DFT results

## Cd2HgS2Te (space group Imm2), biaxial ε_∥ = +3%, (010) plane
DFT-LDA results
volume: 28 Å3/atom